{"compound": "MoAs2", "space_group": "#36", "method": "PBEsol+DMFT", "maximum long-time d-shell magnetic moment in the paramagnetic phase [μB]": 0.030, "largest instantaneous d-electron local moment [μB]": 1.732, "mass enhancement factor": 1.111}
{"compound": "TiCoPtZn", "space_group": "#216", "system": "on the lattice of TiCoNiZn", "method": "HSEsol", "elastic tensor component C44 [GPa]": 193.8, "maximum site-projected spin moment [μB]": 1.482, "Poisson's ratio ν_H in the Hill approximation": 0.349, "polycrystalline longitudinal sound velocity [km/s]": 6.233, "transverse sound velocity v_t of the polycrystalline aggregate [km/s]": 3.003, "θ_D^el [K]": 442.4}
{"compound": "Na2GaI3", "space_group": "#12", "system": "C2/m order", "method": "DFT (PBEsol)", "remark": "doubtful", "harmonic mean of the directional hole effective masses [m0]": 1.310}
{"compound": "ordered Cd0.125Hg0.375Zn0.5Se", "space_group": "#156", "system": "+1.6% biaxial strain in the (10-10) plane", "method": "HSE06 hybrid DFT", "calculated smallest valence-to-conduction band gap at the same k-point [eV]": 0.574, "total energy per atom referenced to zero strain [meV per atom]": 3.723, "average in-plane normal stress (+ tensile, − compressive) [GPa]": 1.418}
{"compound": "BaZrAs2", "space_group": "#194", "system": "-1% biaxial strain in the (10-10) plane", "method": "r2SCAN meta-GGA", "D(E) averaged from about 0.2 eV below to about 0.2 eV above E_F [states/eV per atom]": 0.151, "total energy per atom referenced to zero strain [meV per atom]": 2.257, "average in-plane normal stress (+ tensile, − compressive) [GPa]": -1.306}
{"compound": "Al2InAs3", "space_group": "#36", "system": "+1.5% uniaxial strain along [001], other dimensions held", "method": "HSE06 hybrid DFT", "average distance from each atom to its closest neighbor [Å]": 2.495, "smallest first-neighbour distance of indium [Å]": 2.647, "d_max from In to its first coordination shell [Å]": 2.660}
{"compound": "C4H10O", "space_group": "#1", "method": "rVV10", "wavenumber of the lowest-lying optical phonon at the Brillouin zone centre (negative if imaginary) [cm⁻¹]": 54.94}
{"compound": "Cu2HgGeS2Te2", "space_group": "Fmm2", "method": "DFT (PBEsol)", "formation enthalpy [eV per atom]": -0.18}